1. OsRh4 (C2/m): SevenNet-0 (machine-learned potential) elastic constant C44 48.77 GPa, Poisson's ratio (Hill average) 0.394, longitudinal speed of sound in a polycrystal 4.951 km/s, transverse speed of sound in a polycrystal 2.072 km/s, elastic Debye temperature 287.1 K
2. Ni5CuAl4 (P4/mmm): MACE-MPA-0 (machine-learned potential) elastic constant C44 115.7 GPa, Poisson's ratio (Hill average) 0.334
3. Ti3RuPd4 (P4/mmm): PET-OMAD-S (machine-learned potential) elastic constant C44 70.70 GPa, Poisson's ratio (Hill average) 0.361, longitudinal speed of sound in a polycrystal 5.199 km/s, transverse speed of sound in a polycrystal 2.427 km/s, elastic Debye temperature 331.9 K
4. Ag$_{2}$AuNTe$_{4}$ (P$\bar{4}$2$_{1}$m): PET-MAD-S 1.6 (machine-learned potential) (remark: doubtful: it relaxed to a cell whose proportions differ from the given one's by over 8%) elastic constant C44 11.88 GPa, highest zone-centre vibration of the computed cell 396.9 cm⁻¹, Poisson's ratio (Hill average) 0.401, longitudinal speed of sound in a polycrystal 3.039 km/s, transverse speed of sound in a polycrystal 1.235 km/s, elastic Debye temperature 138.7 K
5. MoNiCu (P$\bar{6}$m2): SevenNet-0 (machine-learned potential) elastic constant C44 46.30 GPa, Poisson's ratio (Hill average) 0.368, longitudinal speed of sound in a polycrystal 5.544 km/s, transverse speed of sound in a polycrystal 2.536 km/s, elastic Debye temperature 363.6 K
6. In$_{5}$P$_{3}$As$_{2}$ (R$\bar{3}$m): SevenNet-0 (machine-learned potential) elastic constant C44 41.04 GPa, Poisson's ratio (Hill average) 0.289, longitudinal speed of sound in a polycrystal 4.468 km/s, transverse speed of sound in a polycrystal 2.435 km/s, elastic Debye temperature 288.2 K
7. PtAuSn4 (P4/mmm): PET-MAD-S 1.6 (machine-learned potential) elastic constant C44 7.71 GPa, Poisson's ratio (Hill average) 0.414, longitudinal speed of sound in a polycrystal 3.116 km/s, transverse speed of sound in a polycrystal 1.196 km/s, elastic Debye temperature 139.8 K
8. CdHg$_{3}$Te$_{4}$ (I$\bar{4}$2m): PET-MAD-S 1.6 (machine-learned potential) elastic constant C44 15.33 GPa, Poisson's ratio (Hill average) 0.390, longitudinal speed of sound in a polycrystal 2.655 km/s, transverse speed of sound in a polycrystal 1.127 km/s, elastic Debye temperature 115.5 K